Task: estimate the r²SCAN+rVV10 result for Fm-3m PaN(110) on Fm-3m CrN(100).
Answer: shortest distance across 2.26 Å and interface dipole -0.89 eV

Q: What does r²SCAN+rVV10 give for the CuSe2(010)/BaSe(100) interface?
A: The shortest distance across is 3.08 Å and the interface dipole is 0.88 eV.